Simulation summary

When TaNbSiGe (Pmm2) is calculated with DFT-PBEsol (remark: without LO-TO splitting), the highest Γ-point phonon frequency is 375 cm⁻¹.
When ZnZr<sub>3</sub>C (Pm-3m, #221) is calculated with DFT-HSE06, the Poisson's ratio ν<sub>H</sub> in the Hill approximation is 0.205, the v<sub>L</sub> (polycrystal) is 6.615 km/s, the aggregate shear-wave velocity V<sub>S</sub> is 4.030 km/s and the Θ<sub>D</sub> (elastic) is 503.6 K.
We ran DFT-PBEsol on Lu2ZrN3 (P-3m1) (remark: without LO-TO splitting) and found that its highest Γ-point phonon frequency is 544 cm⁻¹.
We ran DFT-r2SCAN on MgGeZn2O4 (Pmm2) and found that its volume per atom is 13.3 Å3/atom.
We ran PBEsol+D3 on ordered Cd<sub>0.75</sub>Zn<sub>0.25</sub>Te (Cm, #8) and found that its volume per atom is 31.3 Å3/atom.
We ran HSE06+D3 on β-indium monoselenide (P6<sub>3</sub>/mmc, #194) and found that its a-axis length is 4.027 angstrom, its unit-cell edge length c is 17.24 angstrom, its theoretical density is 5.315 g/cm3, its average distance from each atom to its closest neighbor is 2.640 angstrom, its minimum first-shell coordination distance d<sub>min</sub> of In is 2.640 angstrom and its distance from In to its farthest first-shell neighbor is 2.789 angstrom. When it is measured, a = 4, c = 16.62 Å (β, exfoliated flakes, X-ray diffraction) and the density is 5.55 g/cm³ (hexagonal).
We ran DFT-PBEsol on ordered In<sub>0.2</sub>Al<sub>0.8</sub>Sb (I-4, #82) (remark: without LO-TO splitting) and found that its highest Γ-point phonon frequency is 309 cm⁻¹.
When NbHfCo<sub>4</sub>Si<sub>4</sub> (Cmmm, #65) ([100] axis strained by +2.4%, remaining dimensions unchanged) is calculated with DFT-r2SCAN, the D(E) averaged from about 0.2 eV below to about 0.2 eV above E<sub>F</sub> is 0.449 states/eV per atom, the strain energy is 8.805 meV per atom and the applied uniaxial stress (σ > 0 for tension) is 8.785 GPa.
We ran r2SCAN+rVV10 on Ti<sub>2</sub>PbSnO<sub>6</sub> (P4mm, #99) and found that its volume per atom is 12.9 Å3/atom.
We ran PET-OMat-S (machine-learned potential) on Al<sub>3</sub>PdZr<sub>2</sub> (R-3m, #166) (+1.5% [1-100] uniaxial strain) and found that its lowest optical-branch frequency at the BZ center (negative for an imaginary mode) is 113.0 cm⁻¹.
We ran Stillinger-Weber (force field) on HgCd<sub>5</sub>STe<sub>5</sub> (P3m1, #156) and found that its lowest optical-branch frequency at the BZ center (negative for an imaginary mode) is 24.98 cm⁻¹.
We ran SCAN+rVV10 on ordered InAs<sub>0.8</sub>P<sub>0.2</sub> (Imm2, #44) and found that its volume per atom is 27.5 Å3/atom.